Simulation summary

RPBE//r2SCAN+rVV10 run on otherwise hydrogen-terminated Si(001)-2×1 surface, reaction CH3* + H* → CH4(g) (recombinative desorption) at facing atoms of two dimer rows (Si-CH3 and Ge-H), 2.36 nm² cell (remark: not checked against measurements) finished: ΔE_rxn (to separated products) = 1.43 eV, ΔE to the adsorbed products (before desorption) = 1.51 eV, desorption energy E_des of the gaseous product = -0.09 eV
optB88-vdW//rev-vdW-DF2 run on reaction Co(acac)3* → Co(CH3C(O)CC(CH3)O)(acac)2* + H* on Co/Si-terminated CoSi2(110), acac: acetylacetonate (remark: this method puts whole depositions too far uphill) finished: ΔE of reaction with adsorbates at infinite separation = -1.01 eV
r2SCAN+rVV10//rev-vdW-DF2 run on SiH₃CH₃* scission to SiH₂CH₃* + H* on Si-terminated IrSi (011) (axis convention b < a < c) precovered by 7.6 Si nm⁻², 1.57 nm² cell (remark: not checked against measurements) finished: ΔE of reaction with adsorbates at infinite separation = -1.19 eV
optB88-vdW//rev-vdW-DF2 run on decomposition of AlH(CH₃)₂* to AlH(CH₃)* + CH₃* on N(CH₃)₂-covered Al/Sc-terminated Al₃Sc(111) at 4.3 N(CH₃)₂/nm², 1.16 nm² cell (remark: this method puts whole depositions too far uphill; the layer rearranges into a higher form than its reference, and a lower one may exist) finished: ΔE of reaction with adsorbates at infinite separation = -0.04 eV
r2SCAN+rVV10 run on otherwise clean GaSb(110), reaction AsHC(CH3)3* → AsH* + H* + CH2C(CH3)2(g) (β-hydride elimination; the group's β H atom goes to a surface Sb atom that is three or more bonds from its site) at two bonded surface atoms (Ga-AsHC(CH3)3 and Sb-H), 1.58 nm² cell (remark: not checked against measurements) finished: energy of reaction to the separated products = 2.37 eV
r2SCAN+rVV10//rev-vdW-DF2 run on CH₂C(CH₂)NCHCH* dissociation to CH₂C(CH₂)N* and C₂H₂* on the mixed Ni/Si termination of NiSi(010) (b < a < c setting) (remark: not checked against measurements) finished: ΔE of reaction with adsorbates at infinite separation = -0.22 eV
r2SCAN+rVV10 run on fluorinated bixbyite In₂O₃(111), F areal density 3.4 × 10¹⁴ cm⁻², ligand transfer F* + Al(C2H5)3 → C2H5* + AlF(C2H5)2, which hands C2H5 to a top In atom (originally bonded to 3 O and 3 F), 1.78 nm² cell (remark: not checked against measurements) finished: energy change of reaction, separated reactants to products after desorption = -0.19 eV, reaction energy before product desorption, relative to the separated reactants = -2.78 eV, desorption energy (E_des) of the gas-phase product = 2.59 eV
HSE06-D3(BJ)//r2SCAN+rVV10 run on Si(100)(2×1) with two Cl atoms per dimer (one on each Si), etch step (*Si)2(*SiCl)SnCl + Cl2(g) → (*Si)2SnCl2 + *SiCl2 (Cl2 breaking the Sn-Si dimer bond; Sn in place of the reacting Si atom), 1.18 nm² cell (remark: not checked against measurements; other bonds change too; the product isn't quite the equation's) finished: ΔE_rxn from isolated reactants to product = -1.64 eV
optB88-vdW//rev-vdW-DF2 run on *CH₃O → *CH₃ + *O over Rh(100) (remark: not checked against measurements) finished: ΔE of reaction with adsorbates at infinite separation = -0.10 eV
r2SCAN+rVV10//rev-vdW-DF2 run on reaction Ru(Me-amd)2* → Ru(CH3NC(CH3)NCH2)(Me-amd)* + H* on Ru(10-15), Me-amd: N,N'-dimethylacetamidinate (remark: this method puts whole depositions too far uphill) finished: ΔE of reaction with adsorbates at infinite separation = -0.34 eV
HSE06-D3(BJ)//r2SCAN+rVV10 run on fluorinated α-Al₂O₃(0001) with 15.3 F/nm², ligand transfer F* + AlCl2(CH3) → Cl* + AlFCl(CH3), which hands Cl to a top Al atom (originally bonded to 3 O and 3 F), 1.37 nm² cell (remark: not checked against measurements; a surface atom is also pulled from its site; the product has a lower form) finished: energy change of reaction, separated reactants to products after desorption = 2.53 eV, desorption energy (E_des) of the gas-phase product = 1.81 eV
optB88-vdW//rev-vdW-DF2 run on reaction cyclo[CCCHCHCH]* → CCHCHCHC* on Al-terminated D023-ZrAl3(110) (remark: not checked against measurements) finished: ΔE of reaction with adsorbates at infinite separation = 0.51 eV